Simulation summary

- Bi₂In₃Ba [C2/m]: HSE12s density of states N(E) averaged over approximately E_F ± 0.4 eV 0.350 states/eV per atom
- gadolinium titanate [Fd-3m], Sc_{Ti} defect, substituted fraction x = 1/8: HSE06 hybrid DFT (remark: doubtful: the k-mesh, or the interpolation on it, may be too coarse) calculated maximum bandgap in the neighbourhood of the Fermi energy 4.138 eV, calculated gap between the highest occupied and lowest unoccupied levels 0.000 eV [experimental value: undoped Gd2Ti2O7 (cubic pyrochlore, Fd-3m): band gap = 3.5 eV]
- orthorhombic yttrium indate, Ti_{In} defect, substituted fraction x = 1/8: HSE06 hybrid DFT unit-cell parameter a 5.769 Å, length of lattice vector b 8.082 Å, length of lattice vector c 5.453 Å, average distance from the dopant site to its 6 nearest neighbors 2.075 Å, ΔV/V (per-atom volumes) -1.286 %
- ScHf4N5 [R-3m], neutral N vacancy (site 2 of 3), 30-atom cell, from the pure elements: r2SCAN+D3(BJ)-ATM+SOC (remark: doubtful: it includes the strain energy of another functional's geometry) defect formation enthalpy ΔH_f 3.72 eV
- ordered Ga₀.₅Al₀.₅Se, Bi_{Se} defect (next to 3 Ga) in a sheet, 12.5% Bi-doped: vdW-DF2 (remark: doubtful) work function 4.83 eV
- YCuC [P42/mmc]: r2SCAN meta-GGA density of states N(E) averaged over approximately E_F ± 0.4 eV 0.304 states/eV per atom
- Al₂Pd₄YCa [P-6m2], (11-20) face, 4.3 Å thick layer: mBEEF (remark: doubtful: it includes the strain energy of another functional's geometry) γ_surf 1.20 J/m^2
- Y₂CS [R-3m], neutral Cuᵢ defect, 28-atom supercell, elemental reference states: r2SCAN+rVV10 defect formation enthalpy ΔH_f 2.31 eV
- AgLi₂Y₂La [I4mm]: PET-OMat-S (machine-learned potential) ΔH_mix relative to LaY₂Ag₃ (P4/mmm) and LaY₂Li₃ (P4/mmm) -12.93 meV/atom
- AlRbSbH [R3m], (11-20) face, 4.4 Å thick layer: HSE06 hybrid DFT E_vac − E_CBM 1.74 eV
- monoclinic indium orthotantalate, P_{O} defect (next to 1 In and 2 Ta), 6.25% P-doped: HSE06 hybrid DFT calculated maximum bandgap in the neighbourhood of the Fermi energy 1.684 eV, calculated gap between the highest occupied and lowest unoccupied levels 1.684 eV, net spin magnetisation per cell 1 μ_B, maximum atom-resolved spin moment 0.433 μ_B
- ordered Hg₀.₅Zn₀.₅Se, (100)-cut slab, ~11 Å slab cut parallel to {10-10} of the hexagonal parent structure, with Te occupying the outermost Se sites: SCAN+rVV10 calculated E_gap 0.64 eV